DFT results

Compound & Space group & System & Functional & Surface energy [J/m²] \\
\hline
Sm$_{3}$Sc(HO$_{2}$)(SeO$_{4}$)$_{4}$(OH)$_{3}$·4H$_{2}$O & P1 & (001)-oriented surface & r²SCAN+rVV10 & 0.29 \\
Pt$_{4}$Si & P4/nmm & (113)-oriented surface & r2SCAN meta-GGA & 1.64 \\
LiSrBiMoO$_{6}$ & Pna2$_{1}$ & (110)-oriented surface & r2SCAN meta-GGA & 0.38 \\
silver tantalate & R$\bar{3}$c & (10$\bar{1}$1)-oriented surface & r2SCAN meta-GGA & 1.00 \\
Sr32PbGe7N32 & C2 & (021) surface & r2SCAN meta-GGA & 0.74 \\
Th6Pd16In7 & Fm-3m & (331) surface & r2SCAN meta-GGA & 1.22 \\
RaSc$_{2}$Os & P4/nmm & (001)-oriented surface & r2SCAN meta-GGA & 0.28 \\
In$_{2}$Te$_{2}$S & Imm2 & (110)-oriented surface & r²SCAN+rVV10 & 0.45 \\